DFT results

GeV2O7 in P21/c, monoclinic by r2SCAN+rVV10 → density 4.83 g/cm³, energy above competing phases 82 meV/atom, cohesive energy 5.63 eV/atom